DFT results

DFT (r2SCAN) gives Y2MgPt2 [No. 127] an Y 4d electron count per atom (filled states) of 2.1, a normalized first moment of the occupied Y 4d projected density of states about E_F of -2.81 eV, a Pt 5d electron count per atom (filled states) of 9.1 and a normalized first moment of the occupied Pt 5d projected density of states about E_F of -3.53 eV.